We ran transition-state theory on r²SCAN+rVV10 on the reaction Mo(PhEt)2 → Mo(PhEt)* + PhEt* (Mo(PhEt)2 = bis(ethylbenzene)molybdenum) at a full inhibitor layer of butanal (bound by butanal → C4H7O* + ½ H2; 5.6 per nm²) on bare TiN(100) (1.78 nm² cell, gas at 10 Pa) (remark: not checked against measurements; a structure isn't fully relaxed; a surface atom is drawn up, over an unknown barrier; from a constrained structure, not a true saddle; its electronic state is in doubt; the final products' energy is unknown; the inhibitors move aside, over an unknown barrier; with estimated vibrations) and found that its common logarithm of the net per-site reaction rate in s⁻¹ at 150 °C, competition from other reactions ignored is -88.5, its common logarithm of the net per-site reaction rate in s⁻¹ at 250 °C, competition from other reactions ignored is -71.9 and its common logarithm of the net per-site reaction rate in s⁻¹ at 350 °C, competition from other reactions ignored is -60.7.
We ran transition-state theory on rev-vdW-DF2//r²SCAN+rVV10 on the reaction O-[C6H11]* + Hf(NMe2)4 → O-Hf(NMe2)3* + [C6H11]NMe2 (Hf(NMe2)4 = tetrakis(dimethylamido)hafnium) at a full inhibitor layer of 3-hexyne (bound by hexyne + H* → C6H11*; 2.7 per nm²), less one molecule per cell, on amorphous TiO2 with 4.1 OH/nm² (1.46 nm² slab cell, gas phase at 10 Pa) (remark: not checked against measurements; one patch of a glass that a learned potential made; with estimated vibrations) and found that its common logarithm of the net per-site reaction rate in s⁻¹ at 150 °C, competition from other reactions ignored is -5.2, its common logarithm of the net per-site reaction rate in s⁻¹ at 250 °C, competition from other reactions ignored is -5.3 and its common logarithm of the net per-site reaction rate in s⁻¹ at 350 °C, competition from other reactions ignored is -5.4.